Calculated properties

HSEsol predicts that MgAl4Te7 (space group P1) has a computed E<sub>gap</sub> of 2.34 eV.
r2SCAN+rVV10 predicts that Ru2ZrGe (space group Fm-3m) has a computed E<sub>gap</sub> of 0.14 eV.
r2SCANh gives K2AgAuS2 (space group P21/c) a computed E<sub>gap</sub> of 3.04 eV.
r2SCAN meta-GGA gives ZnSn2Cl6 (space group P-1) a computed E<sub>gap</sub> of 3.61 eV.